1. rutile SnO2 (space group P42/mnm), Ga on Sn's site next to Sb on Sn's site, in its lowest form at each charge: HSE06 (remark: the pair may not be bound; not checked against measurements) Ω_rel for q = +2 with EF at the valence-band maximum -4.2 Å^3, relaxation volume (charge state +2, electron reservoir at the CBM) 13.4 Å^3
2. hafnon (HfSiO4), substitutional iron on the hafnium site, in its lowest form at each charge: HSE06 (remark: not checked against measurements) Ω_rel for q = -1 with EF at the valence-band maximum -2.6 Å^3, relaxation volume (charge state -1, electron reservoir at the CBM) -6.6 Å^3